Calculated properties

formula; symmetry; system; functional; remark; result
Al7BSb4As4; Pm; -; PBEsol; -; E_form -0.07 eV per atom
ScAlO3; R3c; (11-20) surface, 5.1 Å film; rigid-ion Morse (force field); -; surface energy σ 2.04 J/m²
rhombohedral ZnGePAs; R3m, #160; neutral zinc vacancy defect, 28 atoms per supercell; revPBE+D3(BJ); -; near-Fermi-level density of states (DOS, window half-width ≈ 0.4 eV) 0.197 states/eV per atom
rhombohedral ScGa2AlO6; R3, #146; gallium-site tin (site 2 of 2), substituted fraction x = 1/8; r2SCAN; -; largest single-site spin moment (m_max) 0.313 μ_B
monoclinic In2SeS; P2_1/m, #11; 2D form, 1L nanosheet; PBEsol+D3; -; E_vac − E_VBM 5.66 eV
PbCd5Se5Te; Cm; -; PET-OMat-S+D3(BJ) (machine-learned potential); -; E_form -0.46 eV per atom
Ni3Ag; Pm-3m; -; PBEsol; -; "near-Fermi-level density of states (DOS, window half-width ≈ 0.4 eV) 1.375 states/eV per atom; spin polarization around the Fermi energy -57.74 %; Voigt–Reuss–Hill shear modulus 79.34 GPa; isotropic Young's modulus in the Voigt–Reuss–Hill (VRH) scheme 208.8 GPa; highest Γ-point phonon frequency of the simulation cell 268.4 cm-1; largest single-site spin moment (m_max) 0.510 μ_B"
LiNbO3-type LiOsO3; R3c, #161; (11-20) surface plane, 10.1 Å thick; SevenNet-0 (machine-learned potential); -; surface energy σ 0.93 J/m²
trigonal Mg2PCl; P3m1, #156; (11-20) surface plane, 4.0 Å thick; PBE; -; E_vac − E_VBM 5.10 eV
monoclinic In3GaAs2Sb2; Cm, #8; (010) surface plane, 4.4 Å thick; HSE06; -; calculated band gap E_g 1.88 eV
orthorhombic TaNb2N3; Amm2, #38; -; r2SCAN; doubtful; near-Fermi-level density of states (DOS, window half-width ≈ 0.2 eV) 0.054 states/eV per atom
monoclinic Na2Cu4S3; C2/m, #12; neutral sodium vacancy defect (13-fold site), vs. pure elements, 36 atoms/cell; vdW-DF-cx; doubtful: it includes the strain energy of another functional's geometry; ΔE_f 2.21 eV
Al2GaPAs2; Imm2; (100) surface, 7.9 Å film; PET-OMat-S (machine-learned potential); -; surface energy σ 0.70 J/m²
CoNiF4; Cmmm; -; r2SCAN+rVV10; -; magnetization M 0.83 μ_B/atom
rhombohedral Al2AsSb; R3m, #160; -; r2SCAN+D3(BJ); -; "calculated largest energy gap near the Fermi level 0.785 eV; calculated E_gap (HOMO-LUMO) 0.785 eV"
rhombohedral Pb2STe; R-3m, #166; -; PBEsol; -; "unit-cell parameter a 4.364 angstrom; unit cell dimension c 21.42 angstrom"